Within LAK + Landauer transport, Cu at the Σ19 (331)[11̄0] symmetric tilt grain boundary in fcc Al (interstitial, 5.75 solute atoms per nm²) (remark: the same calculation in r2SCAN missed its lab check on pure metals' clean boundaries; may not be converged) is found to have a specific resistance added to the clean boundary's of 0.089 fΩ m², a specific resistance of 0.471 fΩ m², a mean electron reflection probability of 38.8 % and a Landauer conductance per area of 0.8230 ×10¹⁵ S/m².
Within DD-r²SCAN, a complex of lithium at an interstitial site and a substitutional nitrogen impurity at the oxygen site in alpha-quartz silicon dioxide [P3₂21] (in its lowest form at each charge) (remark: not checked against measurements) is found to have a lowest principal value of the elastic dipole (positive if it expands the crystal) (charge 0) of 0.7 eV, a middle principal value of the elastic dipole (positive if it expands the crystal) (charge 0) of 1.9 eV and a highest principal value of the elastic dipole (positive if it expands the crystal) (charge 0) of 5.2 eV.
Within HSE06 on r²SCAN geometries, a Ga atom (bonded to 6 O at 1.95 to 2.13 Å) in non-crystalline Ga₂O₃ (defect-free, quenched sample 5) (remark: such values missed their lab check; a learned potential made the glass; the sign means little, as η is near 1) is found to have a quadrupole coupling C_Q of ⁷¹Ga of -4.2 MHz.
Within rev-vdW-DF2, the reaction Rh(MeCp)(chd)* + O* → Rh(cyclo[C(CH2)CHCHCHCH])(chd)* + OH* on Rh(111) precovered with 7.6 O per nm² (1.57 nm² cell, chd: 1,3-cyclohexadiene) (remark: this method missed its lab check on clean surfaces' barriers; the layer has a lower arrangement that the search missed; the layer rearranges into a higher form than its reference, and a lower one may exist; the search may have missed a lower arrangement of the layer; it binds differently on the clean surface; the clean surface's cell may differ in width) is found to have an energy of the transition state less that on the clean surface, both relative to the gas of 1.06 eV.
Within r²SCAN on r²SCAN+rVV10 geometries, intact adsorbed N2O on bare anatase-phase TiO₂ (101) substrate (coverage 0.86 per nm²) is found to have a shift of the vacuum level by the adsorbate (relative to the adsorbate-free surface) of -0.26 eV.
A Zr atom (bonded to 4 N, and to 2 Ru of the surface) of intact adsorbed Zr(NEtMe)4 on bare Ru(0001) (coverage 0.63 per nm²) was studied in r²SCAN+rVV10, where its shortest bond length Zr-N equals 2.11 Å, its longest bond length Zr-N equals 2.20 Å, its shortest bond length Zr-Ru (to the surface) equals 2.83 Å, its longest bond length Zr-Ru (to the surface) equals 2.91 Å and its height above the adsorbate-free surface's top heavy atom equals 2.5 Å.
A substitutional cobalt impurity at the titanium site in antiferrodistortive STO (charge 0, spin 1/2, about C1 symmetry, nucleus: O with 1 Co at 1.91 Å, 1 Ti at 1.98 Å and 4 Sr at 2.66 to 2.77 Å, 1.91 Å from the atom with the most spin) was studied in PBEsol on HSE06 geometries (remark: some of the distortion may be the host's own), where its isotropic ¹⁷O hyperfine coupling a equals -1.22 MHz, its axial ¹⁷O hyperfine coupling b (A∥ = a + 2b) equals 2.28 MHz, its quadrupole coupling eQVzz/h of ¹⁷O equals -5.93 MHz and its net spin on the atom (in its Voronoi cell) equals -0.020 electrons.
Within TASK, the (V_S + H) complex near the h-BN/monolayer-MoS₂ interface (1.5 Å into the monolayer MoS2 from interface 1) (remark: one site in one model; one charge is only metastable; includes a wider rearrangement of the stack; the same calculation in HSE06 missed its lab check) is found to have a transition level above valence band of monolayer MoS2 (-1/-2) of 2.44 eV.
Within optB88-vdW on rev-vdW-DF2 geometries, an ordered monolayer of the sulfonic acid C4H10O3S (R-SO3H → RSO3* + ½ H2, R = butyl) on bare NiAl(110) (4.33 molecules per nm², 1 per cell) (remark: this kind of calculation missed its lab check; such changes were mostly too negative; noisy by about 0.05 eV) is found to have a change in work function on coating of -1.37 eV.
Within rev-vdW-DF2, the surface reaction SiH₃N(CH₃)₂* → SiH₂N(CH₃)₂* + H* on silicon-terminated NiSi₂(111) precovered with 3.5 N(CH₃)₂/nm² (1.15 nm² cell) (remark: this method missed its lab check on clean surfaces' barriers; it binds differently on the clean surface) is found to have an energy of the transition state less that on the clean surface, both relative to the gas of 1.02 eV.
The removal of one surface atom as Ta(g) on initially bare TaN(100) in its cubic phase, after O-for-N substitution of 1.3 N per nm² at 2 O per N (0.77 nm² cell) was studied in r²SCAN+rVV10 (remark: not checked against measurements; a rebuilt layer, which a real surface needn't reach; an upper bound; r2SCAN+rVV10's magnetism here may be an artefact; the starting surface has a lower form), where its removal energy (at the easiest site found, with any ligands taken from the surface) equals 13.28 eV.
Within DFT-HSE06, an O vacancy with added N near the interface of Al2O3 on Al0.25Ga0.75N(0001) (1.1 Å into the amorphous Al2O3 from interface 2, the N face, (000-1), of Al0.25Ga0.75N against Al2O3) (remark: one site in one model; a nearby site is lower; a lower state of another sort isn't counted; a lower structure may be missing; not checked against measurements) is found to have a binding energy (positive if bound) relative to a free N atom (Fermi level at the VBM of Al0.25Ga0.75N) of 3.49 eV.
Within HSE06 on r²SCAN geometries, a Ga atom (bonded to 4 O at 1.83 to 1.91 Å) in amorphous mixed oxide of indium, gallium and zinc in the atomic proportions 2:1:2 (defect-free, quenched sample 6) (remark: such values missed their lab check; a learned potential made the glass) is found to have a quadrupole coupling C_Q of ⁷¹Ga of -14.8 MHz.
A Ta atom (in C8H19N2Ta; bonded to 2 N, and to 2 O of the surface) of the adsorbed product of the step O-H* + O-Ta(NtBu)(NEt2)2* → (O)2Ta(NtBu)(NEt2)* + HNEt2 (earlier: Ta(NtBu)(NEt2)3 binds at O-H and loses NEt2 as HNEt2) on amorphous Ta2O5 with 4.7 OH per nm² (coverage 0.79 per nm²) was studied in r²SCAN+rVV10 (remark: one small patch, and a learned potential made the glass; the surface is metastable, as it has a lower form; the product may have lower forms), where its shortest bond length Ta-N equals 1.76 Å, its longest bond length Ta-N equals 1.94 Å, its shortest bond length Ta-O (to the surface) equals 1.93 Å, its longest bond length Ta-O (to the surface) equals 2.03 Å and its height above the adsorbate-free surface's top heavy atom equals -0.7 Å.
Within r²SCAN on r²SCAN+rVV10 geometries, a surface O atom (bonded to 4 La; 3.4 Å below the adsorbate-free surface's top heavy atom) beside reacted ClF3 (split into ClF2 (on La) and F (on La)) on hydroxylated hexagonal La2O3(0001), with 10.0 OH per nm² (coverage 0.83 per nm²) (remark: one of several forms of this termination; the surface is metastable, as it has a lower form; other products may be lower; a little less sure, as it converged slowly) is found to have a Bader charge of O (with the core hole, counting its charge) of -0.85 e.
Within a mean-field microkinetic model on r²SCAN+rVV10//rev-vdW-DF2 (worse than guessing on published processes), thermal ALD of Cu on Cu(111) from [Cu(Me-amd)]2, then O2, then H2 (doses: 10 Pa for 2 s then 100 Pa for 10 s then 100 Pa for 10 s, with 5 s purges, Me-amd: N,N'-dimethylacetamidinate) (remark: this model missed its lab check; the precursor already loosens a ligand as it lands; the model has no sink for the precursor's carbon, so any that stays limits growth; saturation is unsure, as dense layers rebuild the surface; unlimited, CVD-like growth from an endless supply of gas) is found to have a net Cu growth per cycle (300 °C) of 40000 atoms/nm².
An O atom (bonded to 2 Ga and 1 Zn; 3.64 Å from the defect) (the lower in coupling of 2 such) at interstitial H (charge -1; as H on metal; nearest metals Zn at 1.6 Å, Ga at 1.9 Å, Ga at 2.9 Å, Ga at 2.9 Å and Ga at 3.0 Å) in amorphous ternary oxide containing gallium and zinc in a mole ratio of 2 to 1 was studied in HSE06 on r²SCAN geometries (remark: such values missed their lab check; a learned potential made the glass; usually not the lowest form at this charge), where its quadrupole coupling C_Q of ¹⁷O equals 4.03 MHz.
Within RPBE, a single Cr adatom at a close-packed step of W(110) (remark: functionals disagree on its spin) is found to have an energy at the step's foot relative to the terrace of -0.384 eV.
A Zn atom (bonded to 5 O; to 4 O without the defect; 3.83 Å from the defect) at an O vacancy with one H 2.2 Å away (charge -1; as H on metal; the missing O was bonded to 2 In and 1 Zn; the metals nearest to the vacant site are Zn at 1.7 Å, In at 1.7 Å, In at 1.9 Å, Zn at 3.1 Å and Zn at 3.5 Å) in amorphous ternary oxide containing indium and zinc in a mole ratio of 1 to 1 was studied in HSE06 on r²SCAN geometries (remark: such values missed their lab check; a learned potential made the glass; it may ionize in a larger cell; metals trap two of the electrons, and in HSE06 such forms are almost never as stable as charge +1), where its quadrupole coupling C_Q of ⁶⁷Zn equals -40.0 MHz.
An ordered monolayer of the carboxylic acid C3H6O2 (R-COOH → RCOO* + ½ H2, R = ethyl) on adsorbate-free RuAl(110) (5.32 molecules per nm², 2 per cell) was studied in r²SCAN+rVV10 on rev-vdW-DF2 geometries (remark: not checked against measurements; r2SCAN+rVV10's magnetism here may be an artefact), where its reaction energy per molecule (from the uncoated surface and the gas, negative if favourable) equals -1.54 eV and its work function of the uncoated surface equals 4.81 eV.
The reaction OH* + N2H4 → NHNH2* + H2O (surface group's replacement) on bixbyite-structure In₂O₃(111) surface hydroxylated with 3.4 bridge-bonded OH per nm² (1.78 nm² cell) was studied in HSE06-D3(BJ)//r²SCAN+rVV10 (remark: not checked against measurements), where its adsorption energy before reaction (negative if bound) equals -1.35 eV, its reaction energy (from the separated reactants to the separated products) equals -0.35 eV, its reaction energy (from the separated reactants to the adsorbed products, before desorption) equals -1.00 eV and its desorption energy of the gaseous product equals 0.65 eV.
Within RPBE at r²SCAN's lattice, a vacancy of Si next to interstitial F in 4H-SiC [P63mc] (4H polytype, charge -3, Cs symmetry, local vibrational mode: the only one, mainly a stretch of C-F) (remark: may lie within the host's longitudinal optical band) is found to have a harmonic wavenumber of 970 cm-1.
The reaction Si-N + H2 → Si-H + H-N of one molecule with one Si-N bond in hydrogenated amorphous silicon carbonitride (SiCN:H) with 21% H (modelled as Si46N32C26H28) (at one 1.74 Å bond picked as typical, with the attacked Si bonded to 2 N and 2 C, and the leaving N to 3 Si at angles of 90° and 129° to the bond) was studied in rev-vdW-DF2 on r²SCAN+rVV10 geometries (remark: not checked against measurements; the glass is a bond-switching model; this glass's gap and easiest reactions may be those of defects), where its energy of the molecule beside the bond before it reacts (relative to the free gas and the empty glass) equals 1.54 eV.
Within HSE06 on r²SCAN+rVV10 geometries, cation-deficient wurtzite ZnO with 2.08% of cation sites vacant to compensate Sn on 2.08% of cation sites (stress-free, one quasi-random Zn46SnO48 cell, uniform polarization reversal through the layered hexagonal structure) is found to have a computed band gap (at the transition state) of 2.7 eV.